Calculated properties

Q: What does DFT (r2SCAN) give for the (110) face of Sc$_4$Ag$_3$Zn$_3$ in P4/mmm?
A: The E$_{vac}$ − E$_F$ is 3.99 eV.